DFT results

FeNbO4 in I41md | r2SCAN+U | largest altermagnetic band splitting: 0.61 eV | mean altermagnetic spin-splitting energy ⟨ΔE⟩: 0.102 eV | energy of the lowest non-altermagnetic order relative to the lowest altermagnetic order: 28.1 meV per magnetic atom
monoclinic FeO (iron monoxide) in C2/c, No. 15 | r2SCAN+U | largest altermagnetic band splitting: 0.24 eV | mean altermagnetic spin-splitting energy ⟨ΔE⟩: 0.036 eV | energy of the lowest non-altermagnetic order relative to the lowest altermagnetic order: 4.8 meV per magnetic atom
orthorhombic NaScCl3 in Fddd, No. 70 | r²SCAN | largest altermagnetic band splitting: 0.28 eV | mean altermagnetic spin-splitting energy ⟨ΔE⟩: 0.072 eV | energy of the lowest non-altermagnetic order relative to the lowest altermagnetic order: 1.4 meV per magnetic atom
BeFeF5 in C2/c | r2SCAN+U | largest altermagnetic band splitting: 0.12 eV | mean altermagnetic spin-splitting energy ⟨ΔE⟩: 0.027 eV | energy of the lowest non-altermagnetic order relative to the lowest altermagnetic order: 0.1 meV per magnetic atom